Compound & Space group & Case & Theory & Remark & Ionization energy [eV] \\
\hline
bismuth tellurium chloride & P63mc & two-dimensional structure, 2-layer-thick film & PBE+D3(BJ) & doubtful & 4.99 \\
ZnO & - & (10-10) film, about 11 Å thick & DFT-PBEsol & - & 5.89 \\
ordered W0.5Mo0.5Se1.5Te0.25S0.25 & - & two-dimensional structure & hybrid DFT (HSE06) & doubtful & 5.62 \\
β-trisilicon tetranitride & P63/m & (0001) surface, 4.4 Å thin film & PBE+D3(BJ) & - & 6.02 \\